Calculated properties

Crystal & Space group & Theory & Remark & Energy of formation [eV per atom] \\
\hline
tetragonal ordered Hf0.5Ti0.5Si0.5Ge0.5O4 & I-4m2 & MACE-MPA-0 (machine-learned potential) & - & -2.8 \\
tetragonal TiPd2Zn & P4/mmm & LAK & doubtful: it includes the strain energy of another functional's geometry & -0.4 \\
Re2SiGe & P21 & DFT-PBEsol & doubtful: it includes the strain energy of another functional's geometry & -0.1 \\
monoclinic ordered ScZnIn0.5Ga0.5O4 & Cm & DFT-r2SCAN & - & -2.4 \\